Within r²SCAN+rVV10, InSn3GeTe5 in R3m is found to have a volume of 30.0 Å3/atom.
Within strained cells' stresses (r²SCAN), chalcopyrite BeSiN2 in I-42d (temperature: 300, bands: hse06, carriers: holes, doping: 19) is found to have a longitudinal modulus used as AMSET input of 489 GPa.
rhombohedral ordered K2SnSbBr0.5Cl0.5 in R3m (temperature: 600, bands: hse06, carriers: electrons, doping: 19) was studied in phonons at Γ and the response to a field (r²SCAN+rVV10), where its AMSET input static dielectric constant ε0 equals 9.0 and its effective PO phonon energy ħω_PO equals 20 meV.
Hg2TaNbO6 in P1 was studied in HSE06 hybrid DFT, where its formation enthalpy equals -2.08 eV/atom.
Within GGA-PBEsol, tetragonal YCa2C6 in I4/mmm is found to have a crystal density of 3.08 g cm⁻³, a ΔE vs. competing phases of 178 meV/atom and a density of states at the Fermi level of 0.14 per eV per atom.
Within Boltzmann equation in r²SCAN, rhombohedral Bi2SnMg4Ca in R-3m (temperature: 300) is found to have a r2SCAN BTE lattice thermal conductivity at 300 K, averaged over x, y and z of 4.59 W/mK, a lattice thermal conductivity along the least conductive direction at 300 K (BTE, r2SCAN) of 4.04 W/mK, a r2SCAN Boltzmann-transport lattice thermal conductivity anisotropy (highest/lowest direction) at 300 K of 1.20, a mean relative spectral width of the phonon modes at 300 K from Boltzmann transport theory at the r²SCAN level of 1.49 % and a coherence fraction κC/(κP + κC) at 300 K from r2SCAN BTE calculations of 2.40 %.
Within r²SCAN+U, trigonal V6PtHgBa10O24 in P-3 is found to have a bulk modulus K of 61 GPa.
a (100)-oriented orthorhombic BiBaSe3 surface in P212121 was studied in r2SCAN meta-GGA, where its surface energy σ equals 0.39 J m-2.
orthorhombic NaGa2N5 in Cmc21 was studied in r2SCAN meta-GGA, where its formation enthalpy equals -0.33 eV/atom.
orthorhombic Sc2GeS5 in Imm2 was studied in r2SCAN meta-GGA, where its crystal density equals 3.07 g cm⁻³, its ΔE vs. competing phases equals 34 meV/atom and its cohesive energy equals 4.83 eV/atom.
monoclinic MgBi2B4O10 in P21/c was studied in HSE06 hybrid DFT, where its theoretical smallest valence-to-conduction band separation at the same k-point equals 4.16 eV and its crystal density equals 6.60 g cm⁻³.
Within r2SCAN meta-GGA, cubic Ru2ScGe in Fm-3m is found to have a net magnetization of 0.00 μB per atom.
Within HSE06+D3, γ-S is found to have a net magnetization of 0.00 μB per atom.
Within Boltzmann equation in r²SCAN+U, Ta2VO6 in P42/mnm (temperature: 300, grain: 50) (remark: without scattering by spins) is found to have an average lattice thermal conductivity at 300 K from the Boltzmann transport equation with r2SCAN+U of 9.52 W/mK, a minimum over directions of the lattice thermal conductivity κl at 300 K from Boltzmann transport using r2SCAN with a Hubbard U correction of 8.68 W/mK, a κ_lat anisotropy ratio (max/min) at 300 K from BTE calculations using r2SCAN with a Hubbard U correction of 1.15 and an average lattice thermal conductivity at 300 K for a grain size of 50 nm (r2SCAN+U) of 5.2 W/mK.
Within r2SCAN meta-GGA, a (100)-oriented cubic BiNb7 surface in Pm-3 is found to have a surface energy σ of 2.02 J m-2.
a (20-1)-oriented monoclinic Ge3P5 surface in C2/m was studied in r2SCAN meta-GGA (remark: may be polar), where its surface energy σ equals 0.31 J m-2.
Within r²SCAN+rVV10, Ag3Au3Nb2Te8 in R3m (temperature: 300) is found to have a lattice thermal conductivity along the most conductive direction at 300 K (BTE, r2SCAN) of 1.99 W/mK, an average LTC at 300 K excluding isotope scattering, from r2SCAN Boltzmann transport calculations of 1.97 W/mK, a τ_4ph⁻¹/τ_tot⁻¹ for heat-carrying modes (r2SCAN-BTE, T = 300 K) of 23.6 %, a thermal-conductivity-weighted median phonon mean free path at 300 K from r2SCAN BTE calculations of 92.4 nm, a BTE-calculated LTC along the a axis at 300 K using r2SCAN of 1.95 W/mK and a b-axis κl at T = 300 K obtained by solving the BTE with the r²SCAN functional of 1.95 W/mK.
Within GGA-PBEsol, cubic GaMg3O in Pm-3m is found to have a crystal density of 3.45 g cm⁻³, a ΔE vs. competing phases of 190 meV/atom and a density of states at the Fermi level of 0.32 per eV per atom.
Within r²SCAN+rVV10, triclinic ordered Cs0.5Li0.5ZnBr3 in P1 is found to have a crystal density of 4.15 g cm⁻³, a ΔE vs. competing phases of -11 meV/atom and a cohesive energy of 2.87 eV/atom.
monoclinic ordered In0.25Ga0.75S in P21/m was studied in r²SCAN+rVV10, where its shear modulus μ equals 22 GPa and its Young modulus equals 54 GPa.
tetragonal WAg4O5 in I-4 (temperature: 300) was studied in Boltzmann equation in r²SCAN+U, where its average frequency-normalised phonon broadening at 300 K from r2SCAN+U Boltzmann transport calculations equals 12.91 %.
Within r2SCAN meta-GGA, a (01-12)-oriented rhombohedral ordered PbZr0.5Ti0.5O3 surface in R3m (remark: perhaps lowered by a distortion) is found to have a surface energy σ of 0.98 J m-2.
Na3In2Hf4N8F in P-3m1 was studied in r²SCAN, harmonic, where its lowest zone-centre optical mode frequency calculated with r2SCAN (negative if imaginary) equals 27 cm⁻¹, its maximum Γ-point phonon frequency ω_max (r²SCAN, no non-analytic term correction) equals 626 cm⁻¹, its r2SCAN frequency of the softest cell-doubling mode (imaginary shown as negative) equals 16 cm⁻¹, its most negative vibrational frequency with the r2SCAN meta-GGA (0 if all frequencies are real) equals 0 cm⁻¹, its max. phonon freq. (r2SCAN) equals 679 cm⁻¹ and its r²SCAN mean phonon frequency equals 314 cm⁻¹.
cubic BiLa4Se3 in Pm-3m was studied in r²SCAN+rVV10, where its bulk modulus K equals 68 GPa.
Within HSE06 with spin-orbit coupling, huntite-type YGa3B4O12 is found to have a theoretical VBM–CBM gap of 6.86 eV.
Within r²SCAN+D4, rhombohedral ordered GaGeSe0.5S0.5 in R3m is found to have a crystal density of 4.73 g cm⁻³ and a ΔE vs. competing phases of 32 meV/atom.
Within r2SCAN meta-GGA, monoclinic YScO4 in Cm is found to have a shear modulus μ of 75 GPa and a Young modulus of 196 GPa.
trigonal NbZrS4 in P-3m1 was studied in r²SCAN+rVV10, where its bulk modulus K equals 39 GPa.
Within r2SCAN meta-GGA, a (116)-oriented tetragonal AlPt7Sr2As3 surface in I-4m2 is found to have a surface energy σ of 0.96 J m-2.
CoSbTe in Pca21 was studied in r2SCAN meta-GGA, where its crystal density equals 8.39 g cm⁻³, its ΔE vs. competing phases equals 39 meV/atom and its cohesive energy equals 3.32 eV/atom. In the lab, CoSbTe (marcasite type, Pnnm) shows a density of 8.11 g/cm³ (298 K, X-ray density).
orthorhombic Bi2Pb3Te6 in Fddd was studied in r²SCAN+rVV10, where its crystal density equals 7.77 g cm⁻³, its ΔE vs. competing phases equals 59 meV/atom and its cohesive energy equals 3.01 eV/atom.
Within isotropic Eliashberg theory in r²SCAN, ScW2C3 in P63/mmc is found to have a Tc (isotropic Migdal–Eliashberg) of 6.4 K.